Simulation summary

Sn3SiO8 in Cmmm, neutral H interstitial, 24-atom cell, from the pure elements
functional: SevenNet-0 (machine-learned potential)
formation energy: 0.64 eV

Ge3Si in R-3m, neutral germanium-on-silicon antisite defect (GeSi), biaxial ε∥ = +1% in (0001) ({111} in cubic indices), 32 atoms/cell, Ge-rich chemical potentials
functional: WC
remark: doubtful: it includes the strain energy of another functional's geometry
formation energy: 0.04 eV

Al3AsSb2 in P-4m2, neutral antimony vacancy (VSb) (site 1 of 3), 24-atom cell, chemical potentials of the pure elements
functional: MACE-MPA-0 (machine-learned potential)
formation energy: 2.90 eV

calcium chromate (CaCrO4) in I41/amd, neutral oxygen vacancy (VO), 36-atom cell, chemical potentials of the pure elements
functional: PBE
formation energy: 4.06 eV

TiHfCN in R3m, neutral Hf vacancy, 28-atom cell, from the pure elements
functional: PET-MAD-S 1.6 (machine-learned potential)
formation energy: 5.49 eV

rock-salt cesium chloride in Fm-3m, neutral hydrogen interstitial (H_i), Cs-rich limit, 32-atom supercell
functional: PBE+D3(BJ)
remark: doubtful: it includes the strain energy of another functional's geometry
formation energy: 2.27 eV

chalcopyrite lithium indium telluride, neutral hydrogen interstitial (H_i), 32-atom cell, chemical potentials of the pure elements
functional: LDA
remark: doubtful: it includes the strain energy of another functional's geometry
formation energy: 1.51 eV

stannite copper cadmium germanium selenide, neutral germanium-on-copper antisite defect (GeCu), 32-atom cell, chemical potentials of the pure elements
functional: MACE-MPA-0 (machine-learned potential)
formation energy: 1.22 eV

GaAl2AsSb2 in Cm, neutral aluminum vacancy (VAl), 30-atom cell, chemical potentials of the pure elements
functional: r2SCAN
remark: doubtful
formation energy: 3.06 eV

In5As4Sb in Cm, neutral native antimony interstitial (Sb_i), 30-atom cell, chemical potentials of the pure elements
functional: PBEsol
formation energy: 2.47 eV

TiSn3S8 in R-3m, neutral native titanium interstitial (Ti_i), 24-atom cell, chemical potentials of the pure elements
functional: r2SCAN
formation energy: -2.22 eV

Ge3Si2C3 in P3m1, neutral Ge vacancy (site 2 of 3), 32-atom cell, from the pure elements
functional: MACE-MPA-0 (machine-learned potential)
formation energy: -1.56 eV

WMo3N4 in P-3m1, neutral molybdenum vacancy (VMo) (site 2 of 2), 32-atom cell, chemical potentials of the pure elements
functional: PBE
formation energy: -0.12 eV

Ga6N5P in P3m1, neutral lithium interstitial (Li_i), 36-atom cell, chemical potentials of the pure elements
functional: PET-OMat-S (machine-learned potential)
formation energy: 0.63 eV

Si in P-1, neutral Si vacancy (site 1 of 4), 32-atom cell, from the pure elements
functional: PET-MAD-S 1.6 (machine-learned potential)
formation energy: 3.46 eV

tungsten carbide (WC) in R3m, neutral tungsten vacancy (VW) (site 1 of 2), C-rich limit, 28-atom supercell
functional: rev-vdW-DF2
formation energy: 3.93 eV